Simulation summary

Compound; Symmetry; Theory; Result
Al₂K₃P₃; P2₁/m; r²SCAN+SOC; "spin-orbit-induced spin splitting in the valence band 0.00 meV; linear spin-splitting coefficient for holes 0.00 eV Å; CB spin splitting 0.00 meV; conduction band spin splitting parameter αc 0.00 eV Å"
ZnSrOSe; Pnma; r²SCAN+SOC; "spin-orbit-induced spin splitting in the valence band 0.00 meV; linear spin-splitting coefficient for holes 0.00 eV Å; CB spin splitting 0.00 meV; conduction band spin splitting parameter αc 0.00 eV Å"
LiPN₂; I4̄2d; r²SCAN+SOC; "spin-orbit-induced spin splitting in the valence band 0.00 meV; CB spin splitting 0.00 meV"
Na2MgScF7; Imma; r²SCAN+SOC; "spin-orbit-induced spin splitting in the valence band 0.00 meV; linear spin-splitting coefficient for holes 0.00 eV Å; CB spin splitting 0.00 meV; conduction band spin splitting parameter αc 0.00 eV Å"